Computed values

crystal	method	remark	Φ<sub>Bn</sub> [eV]	Φ<sub>Bp</sub> [eV]
C2/m NbSb<sub>2</sub>(20-1)/C2/c Ta<sub>2</sub>O<sub>5</sub>(100) interface	r2SCAN+rVV10 with HSE06 band edges	this method failed a lab check: a barrier's change between two metals on one substrate	0.94	3.74